Simulation summary

crystal  symmetry  functional  remark  result
Ge1 In1 O3  P-31m  HSE06  -  theoretical lowest direct band-gap energy E_dir 3.031 eV
Nb1 P2 Ta1  Pc  r²SCAN  -  unit cell dimension a 4.712 angstrom; lattice parameter b 9.424 angstrom; c-axis lattice parameter 6.176 angstrom
B1 Cu2 Pd6  Fm-3m  LDA  doubtful  average DOS within approximately ±0.4 eV of the Fermi level 0.659 states/eV per atom
Ir5Sn7  I4mm  LDA  -  average DOS within approximately ±0.4 eV of the Fermi level 0.403 states/eV per atom